crystal & method & net charge on the Ta atom in reactant 1 by Hirshfeld partitioning [e] & bond distance d(C–H) (reactant 2, reacting bond) [Å] & Mayer bond order of the second reactant's reacting carbon–hydrogen bond & Hirshfeld charge of the carbon atom in the second reactant [e] \\
\hline
gas-phase oxidative addition TaHCp2 + CH4 → TaH2(CH3)Cp2 & ωB97X-D3(BJ) & 0.24 & 1.10 & 1.00 & -0.17 \\